Within HSE, the complex formed by Ta replacing Hf and Zr replacing Hf in m-HfO2 (charge 0, spin 1/2, about C1 symmetry, nucleus: Hf with 7 O at 2.04 to 2.26 Å, 3.29 Å from the atom with the most spin) (remark: hardly checked against measurements for such a metal; the isotropic part lacks core polarization) is found to have a ¹⁷⁷Hf A-tensor eigenvalue of smallest magnitude of 6.86 MHz, a principal component of A(¹⁷⁷Hf) with the second-largest magnitude of 7.18 MHz and a ¹⁷⁷Hf principal hyperfine coupling constant (largest in magnitude) of 7.82 MHz.